| compound | space group | case | functional | remark | result |
|---|---|---|---|---|---|
| hexagonal gallium nitride (GaN) | P63mc, no. 186 | wurtzite, (11-22)[-1-123] shear, all other stress components relaxed | r2SCAN | - | strain normal to the plane (at 1.4% shear strain) 0.1 %; strain normal to the plane (at 3.5% shear strain) 0.3 %; strain normal to the plane (at 7% shear strain) 0.7 %; strain normal to the plane (at 10.5% shear strain) 1.3 %; strain normal to the plane (at 14% shear strain) 2.0 %; strain normal to the plane (at 17.5% shear strain) 2.7 % |
| cubic nickel monoaluminide (NiAl) | Pm-3m, no. 221 | (100) biaxial tension, equal in-plane strains, zero out-of-plane normal stress | r2SCAN | past the first instability in r2SCAN | strain normal to the plane (at 20% biaxial strain) -10.4 %; strain normal to the plane (at 22% biaxial strain) -10.8 %; strain normal to the plane (at 24% biaxial strain) -11.2 %; strain normal to the plane (at 26% biaxial strain) -11.5 %; strain normal to the plane (at 28% biaxial strain) -11.9 % |
| silicon (Si) | Fd-3m, no. 227 | ordered alloy with Ge on 1 of 32 Si sites, charge-neutral Si31Ge cell with I-43m symmetry, sheared on the (111) plane in the [11-2] direction, remaining stresses relaxed to zero | r2SCAN | - | strain normal to the plane (at 35% shear strain) -1.0 %; strain normal to the plane (at 38.5% shear strain) -1.6 %; strain normal to the plane (at 42% shear strain) -1.9 % |
| Au | Fm-3m | in shear on (110) along [001], other stresses relaxed | r2SCAN | - | strain normal to the plane (at 1.4% shear strain) 0.0 %; strain normal to the plane (at 3.5% shear strain) -0.1 %; strain normal to the plane (at 7% shear strain) -1.0 % |
| Cu | Fm-3m | in shear on (110) along [1-10], other stresses relaxed | r2SCAN | - | strain normal to the plane (at 1.4% shear strain) 0.0 %; strain normal to the plane (at 3.5% shear strain) -0.2 %; strain normal to the plane (at 7% shear strain) -0.5 %; strain normal to the plane (at 10.5% shear strain) -1.1 %; strain normal to the plane (at 12.2% shear strain) -1.5 %; strain normal to the plane (at 14% shear strain) -1.9 % |
| C | Fd-3m | in shear on (111) along [1-10], other stresses relaxed | r2SCAN | - | strain normal to the plane (at 1.4% shear strain) 0.0 %; strain normal to the plane (at 3.5% shear strain) 0.0 %; strain normal to the plane (at 7% shear strain) 0.2 %; strain normal to the plane (at 10.5% shear strain) 0.5 %; strain normal to the plane (at 14% shear strain) 0.9 %; strain normal to the plane (at 17.5% shear strain) 1.3 % |
| cubic nickel (Ni) | Fm-3m, no. 225 | (111)[11-2] shear loading, all other σij = 0 | PBEsol | - | strain normal to the plane (at 15.8% shear strain) 1.2 %; strain normal to the plane (at 17.5% shear strain) 1.4 % |
| LiTaO3 | R3c | LiNbO3-type structure, in shear on (0001) along [-1100], other stresses relaxed | r2SCAN | past the first instability in r2SCAN | strain normal to the plane (at 17.5% shear strain) 2.6 %; strain normal to the plane (at 18.4% shear strain) 2.9 %; strain normal to the plane (at 19.2% shear strain) 3.2 %; strain normal to the plane (at 21% shear strain) 3.8 %; strain normal to the plane (at 24.5% shear strain) 5.4 % |